crystal & space group & system & method & remark & result \\
\hline
alpha-Al2O3 & R-3c & Ca on Al's site next to interstitial Cu, charge -1, spin 1/2, about C3 symmetry, nucleus: O with 4 Al at 1.80 to 2.00 Å, 4.42 Å from the atom with the most spin, mean of 3 alike & r²SCAN on HSE06 geometries & this charge is never the stable one; in a test radical the isotropic part was over 25% off the all-electron value & ¹⁷O isotropic hyperfine coupling constant -12.9 MHz; anisotropic part b of the ¹⁷O hyperfine interaction (A∥ = a$_{iso}$ + 2b) -0.61 MHz \\
Mo (molybdenum) & No. 229 & ordered alloy with osmium at a site fraction x = 1/16 on the molybdenum sublattice, Mo$_{15}$Os (Pm-3m), neutral cell, [100] uniaxial tension with lateral and shear stresses relaxed & DFT (PBEsol) & - & σ$_{true}$ at 12.5% tensile strain 26.2 GPa; σ$_{true}$ at 15% tensile strain 22.2 GPa \\
β-ZrF4(100) & - & ligand transfer F* + CH3COOH → CH3COO* + HF, which hands CH3COO to a top Zr atom (originally bonded to 6 F), 1.54 nm² cell & r²SCAN+rVV10 & - & QTAIM charge of the reacting Zr atom in the transition state 2.88 e; QTAIM charge of the reacting F atom in the transition state -0.76 e; QTAIM charge of the reacting H atom in the transition state 0.77 e \\
amorphous In-Zn oxide (In:Zn = 1:1) & - & O atom (bonded to 4 In; 3.31 Å from the defect) at interstitial H (charge +1; as a hydroxyl; nearest metals In at 2.6 Å, In at 2.6 Å, In at 2.8 Å, Zn at 2.9 Å and Zn at 3.1 Å) & LAK on r²SCAN geometries & such values missed their lab check; a learned potential made the glass & ¹⁷O NMR quadrupolar coupling parameter C_Q 2.34 MHz \\